DFT results

r²SCAN gives the hexagonal GdPdSb(0001) surface (P6$_{3}$mc, no. 186) (top layer half a layer of Gd, then Pd and, on the other side, top layer half a layer of Gd, then Sb) a γ$_{avg}$ of 1.26 J m⁻² and a directionally averaged mean tensile surface stress f of 0.1 N/m.
r²SCAN gives the (0001) surface of SnNbSe2 (P63/mmc) (ending in Se over Nb and, on the other side, ending in Sn over Se) a γ$_{avg}$ of 0.33 J m⁻² and a directionally averaged mean tensile surface stress f of -0.3 N/m.
r²SCAN gives the D0a TiCu$_{3}$(010) surface (top layer 2 Cu, then TiCu and, on the other side, top layer TiCu, then 2 Cu) a γ$_{avg}$ of 2.10 J m⁻² and a directionally averaged mean tensile surface stress f of 1.1 N/m.
r²SCAN gives the orthorhombic Ta$_{3}$W(001) surface (Immm, no. 71) (top layer Ta, then Ta and, on the other side, top layer TaW, then Ta) a γ$_{avg}$ of 2.89 J m⁻² and a directionally averaged mean tensile surface stress f of 3.2 N/m.
r²SCAN predicts that the CsCl-type ScIr(111) surface (top layer Ir, then Sc and, on the other side, top layer Sc, then Ir) has a γ$_{avg}$ of 2.38 J m⁻² and a directionally averaged mean tensile surface stress f of 2.0 N/m.
r²SCAN gives the monoclinic CoNi$_{3}$Si$_{4}$(100) surface (P2$_{1}$/m, no. 11) (top layer Si, then CoNi and, on the other side, top layer Si, then 2 Ni) a γ$_{avg}$ of 2.63 J m⁻² and a directionally averaged mean tensile surface stress f of 2.1 N/m.
r2SCAN+rVV10 predicts that the tetragonal MgCdSe$_{2}$(100) surface (P$\bar{4}$m2, no. 115) (top layer MgSe, then CdSe and, on the other side, top layer CdSe, then MgSe) has a γ$_{avg}$ of 0.56 J m⁻², a height of occupied surface states above the valence-band maximum (VBM) of 0.13 eV and a directionally averaged mean tensile surface stress f of 0.2 N/m.
r²SCAN predicts that the orthorhombic MgTi$_{3}$N$_{4}$(010) surface (Cmmm, no. 65) (top layer MgTiN$_{2}$, then Ti$_{2}$N$_{2}$ and, on the other side, top layer Ti$_{2}$N$_{2}$, then MgTiN$_{2}$) has a γ$_{avg}$ of 1.37 J m⁻² and a directionally averaged mean tensile surface stress f of 3.6 N/m.